amorphous Ga-Zn-O with Ga:Zn = 1:2, Ga atom (neighbours O at 1.83, 1.83, 1.87 and 1.89 Å; nearest metal Ga at 2.93 Å; 4.3 Å from the defect) at an O vacancy with one H 2.9 Å away (charge 0; as H on metal; the missing O was bonded to 1 Ga and 3 Zn; the metals nearest to the vacant site are Zn at 1.7 Å, Zn at 1.9 Å, Ga at 3.4 Å, Zn at 3.4 Å and Ga at 3.6 Å)
functional: r2SCAN
remark: a learned potential made the glass; this form is never the stable one in HSE06
net s spin on the atom (in its PAW sphere): 0.001 electrons
net p spin on the atom (in its PAW sphere): 0.000 electrons
net d spin on the atom (in its PAW sphere): 0.000 electrons

amorphous InGaZnO4, O atom (neighbours Ga at 1.84 Å (which has 4 O), Ga at 1.87 Å (3 O), Zn at 1.94 Å (5 O); 3.18 Å from the defect) at an O vacancy holding one H (charge 0; as H on metal; the missing O was bonded to 1 Ga and 3 Zn; nearest metals Zn at 1.7 Å, Zn at 1.9 Å, Ga at 2.1 Å, Zn at 2.2 Å and In at 3.4 Å)
functional: LAK on r2SCAN geometries
remark: a learned potential made the glass; it may ionize in a larger cell; this form is never the stable one in HSE06
net s spin on the atom (in its PAW sphere): 0.005 electrons
net p spin on the atom (in its PAW sphere): 0.062 electrons

Ga₂O₃ in the amorphous state, H atom (neighbours Ga at 1.66 Å (which has 4 O), Ga at 2.15 Å (4 O); nearest O at 2.47 and 2.52 Å) at an O vacancy holding one H (charge 0; as H on metal; the missing O was bonded to 3 Ga; nearest metals Ga at 2.0 Å, Ga at 2.1 Å, Ga at 2.1 Å, Ga at 3.0 Å and Ga at 3.2 Å)
functional: HSE06 on r2SCAN geometries
remark: a learned potential made the glass; this form is never the stable one in HSE06
net s spin on the atom (in its PAW sphere): 0.001 electrons

amorphous In-Ga-Zn oxide (In:Ga:Zn = 2:3:1), H atom (neighbours Zn at 1.73 Å (which has 4 O), In at 1.84 Å (5 O); nearest O at 2.42 and 2.50 Å) at an O vacancy with one H 2.3 Å away (charge 0; as H on metal; the missing O was bonded to 2 In and 1 Ga; the metals nearest to the vacant site are Ga at 1.6 Å, In at 1.9 Å, In at 3.3 Å, In at 3.4 Å and Ga at 3.6 Å)
functional: r2SCAN
remark: a learned potential made the glass; this form is never the stable one in HSE06
net s spin on the atom (in its PAW sphere): 0.011 electrons